* Kr (space group Im-3m), at 1 GPa: rVV10 average volume per atom 38 A^3/atom
* Y2ZnSi (space group P4/mmm): PBEsol average volume per atom 21 A^3/atom
* Ti4CoAg3 (space group P4/mmm): HSE12 average DOS within approximately ±0.2 eV of the Fermi level 0.339 states/eV per atom, spin polarization around the Fermi energy 9.99 %, largest atomic spin magnetic moment 1.803 μB
* Sc4AsS4 (space group C2/m), +3% axial strain in the [100] direction: PBEsol average volume per atom 20 A^3/atom
* Cu2SnTe3 (space group Cmc21), +1% biaxial strain in the (001) plane: r²SCAN average volume per atom 29 A^3/atom
* Mn3Sn2S2 (space group R-3m): GAM (remark: doubtful: it includes the strain energy of another functional's geometry) ΔE_f 0.0 eV/atom
* YFeNi4 (space group F-43m): r²SCAN average DOS within approximately ±0.2 eV of the Fermi level 0.886 states/eV per atom, spin polarization around the Fermi energy -76.00 %, largest atomic spin magnetic moment 3.307 μB
* Ag5Ge (space group R32): r²SCAN (remark: without LO-TO splitting) highest Γ-point phonon frequency 164 cm-1
* BaPb2O3 (space group C2/c), under 2 GPa: MS1 median optical excitation energy 5.179 eV
* In3Ga2P4As (space group I-4m2): PET-OMAD-S+D3(BJ) (machine-learned potential) elastic tensor component C44 42.37 GPa, Poisson's ratio (Hill) 0.305, H_V (empirical estimate) 4.920 GPa, longitudinal wave velocity of the polycrystalline aggregate 4.854 km/s, polycrystalline transverse sound velocity 2.573 km/s, elastic-constant Debye temperature T_D 300.9 K
* Sr2Pt4AgAs3 (space group P-4m2): PET-MAD-S 1.6 (machine-learned potential) ΔE_f -0.7 eV/atom
* CdBe2S3 (space group Cc): HSE06 strong-absorption onset (α = 10 μm⁻¹) 4.878 eV, R(589 nm) 15.68 %, 589 nm refractive index 2.311, optical constant k at λ = 589 nm 0.000, 193 nm refractive index 3.102, optical constant k at λ = 193 nm 0.964
* Sr2Mg2SiGa (space group P21/m): r²SCAN ΔE_f -0.4 eV/atom
* Rb2MgCdF6 (space group Fm-3m): vdW-DF-cx average volume per atom 16 A^3/atom
* LuF3 (space group Pm-3m): PBEsol average volume per atom 19 A^3/atom
* CrRu2Ir6 (space group C2/m): r²SCAN average DOS within approximately ±0.2 eV of the Fermi level 0.864 states/eV per atom
* C4H10Se (space group P21), under 4 GPa: r2SCAN+D3(BJ) softest optical mode frequency at q = 0 (negative if unstable) 47.36 cm-1
* β-acetonitrile (C2H3N): evGW0@PBEsol calculated E_gap 11.1 eV
* Ti4Mo3 (space group Cm), at 10 GPa: HSE06 average DOS within approximately ±0.2 eV of the Fermi level 0.725 states/eV per atom
* HfZrTiSnS8 (space group P2/m): optB88-vdW (remark: doubtful: it includes the strain energy of another functional's geometry) ΔE_f -1.4 eV/atom
* MgTl2CdF6 (space group P4/mmm), under 12 GPa: HSE06 calculated E_gap 5.0 eV
* LuScSi (space group I4/mmm), ε_biax = -2% in the (001) plane: CHGNet 0.3.0 (machine-learned potential) average volume per atom 21 A^3/atom
* CaTiPb2O6 (space group F-43m): r²SCAN (remark: doubtful) reciprocal of the direction-averaged inverse hole effective mass 1.383 m0
* Nb2ZrSeTe5 (space group P3m1): HSE06+D3(BJ) (remark: doubtful: it includes the strain energy of another functional's geometry) ΔE_f -0.7 eV/atom
* SrNa2S2 (space group I4/mmm): RPA@r2SCAN (remark: doubtful: it includes the strain energy of another functional's geometry) ΔE_f -1.6 eV/atom
* DyNb2Al4 (space group I4/mmm): PBEsol average DOS within approximately ±0.2 eV of the Fermi level 1.524 states/eV per atom, spin polarization around the Fermi energy -59.95 %, largest atomic spin magnetic moment 4.782 μB
* Ta2Nb5 (space group I4/mmm): LDA (VWN) average DOS within approximately ±0.2 eV of the Fermi level 1.493 states/eV per atom
* TiGeO4 (space group I-4m2), constrained to the TiVO4 lattice: AM05 calculated E_gap 2.4 eV
* RuRh3Co2 (space group P3m1): PBEsol+DMFT largest long-lived d-shell local moment in the paramagnetic state 1.030 μB, max. instantaneous d moment 1.741 μB, quasi-particle mass in units of the bare band mass 1.927
* ScZrTaO6 (space group P42nm), shear strain of +2.25% between the [001] and [110] directions: r²SCAN reciprocal of the direction-averaged inverse hole effective mass 2.035 m0, E(ε) − E(0) 1.894 meV per atom, shear stress σ_s 2.217 GPa
* ZnAlSbSe (space group R3m), constrained to the CdAlSbSe lattice: PBEsol (remark: doubtful: a control may not isolate what it is meant to, or may not be quite as described) Voigt–Reuss–Hill shear modulus 24.85 GPa, VRH Young's modulus 60.13 GPa, elastic tensor component C11 68.38 GPa, elastic tensor component C12 18.22 GPa, elastic tensor component C13 13.76 GPa, elastic tensor component C44 22.40 GPa
* B5PBi2Sb2 (space group I-4m2): HSE06 (remark: doubtful) calculated E_gap 0.3 eV